First-principles data

Crystal, Case, Method, Remark, Isotropic ¹⁷⁷Hf hyperfine coupling a [MHz], Axial ¹⁷⁷Hf hyperfine coupling b (A∥ = a + 2b) [MHz]
baddeleyite-type HfO2, "La incorporated on the Hf sublattice, charge 0, spin 1/2, about C1 symmetry, nucleus: Hf with 7 O at 2.00 to 2.30 Å, 2.1 Å from the atom with the most spin", PBEsol on HSE06 geometries, the isotropic part lacks core polarization, -15.2, -0.99